DFT results

crystal; space group; system; functional; result
FeAuPdMn; I-4m2; -; DFT (r2SCAN); net magnetization 0.24 μB/atom
η-AuSn4; Ccce; +3% [010] uniaxial strain, lateral dimensions fixed; DFT-PBEsol; calculated band-gap energy 0.00 eV